r2SCAN+rVV10 predicts that an isolated Cu adatom on Cu(100) with 0.25 ML of Zn substituted into the surface layer (remark: this method missed its lab check on metal adatoms; the added element's arrangement is assumed) has an Ead, free-atom reference (negative for exothermic adsorption) of -3.342 eV.